{"compound": "BaNiSb₂", "space_group": "#51", "method": "r²SCAN", "net moment [μB/atom]": 0.00}
{"compound": "Cr₂OF₅", "space_group": "#43", "method": "r2SCAN+rVV10", "net moment [μB/atom]": 0.62}
{"compound": "Os₂VGa", "space_group": "#225", "method": "r²SCAN", "net moment [μB/atom]": 0.00}
{"compound": "CaBeSiO4", "space_group": "P63", "method": "r²SCAN", "net moment [μB/atom]": 0.00}